Calculated properties

At the PBEsol level, a (100) slab of Ir₄Co₅ (I4/mmm) (d_slab = 7.7 Å) shows a surface energy of 3.27 J/m². At the HSE06 level, a (110) slab of TiPtCuAl (F4̄3m) (d_slab = 6.5 Å) shows a calculated band gap of 0.00 eV. Measurements on TiO2 (anatase, I41/amd) find an electron affinity of 3.9 eV. At the HSE06 level, a (101) slab of anatase titanium dioxide (d_slab = 10.5 Å) shows an electron affinity of 4.39 eV. According to PBEsol, a V_Nb (q = 0) center in NbCoP (P31m) (27-atom supercell, referenced to the pure elements) has a formation energy of 1.86 eV.